Within PBEsol, lanthanum tantalate (C2/m) is found to have a mean nearest-neighbour (NN) distance of lanthanum for a coordination number of 6 of 2.405 angstrom.